DFT results

Task: estimate the DFT (r2SCAN) result for CuInGa (P4/nmm, No. 129).
Answer: average Bader volume per Cu atom 15.8 Å³, average Bader volume per In atom 21.4 Å³ and average Bader volume per Ga atom 17.8 Å³